Simulation summary

r²SCAN+D3(BJ)-ATM run on BiAlCsH in P3m1 (remark: doubtful) finished: mean high-frequency relative permittivity = 8.139, n_avg (long-wavelength limit, mean over directions) = 2.853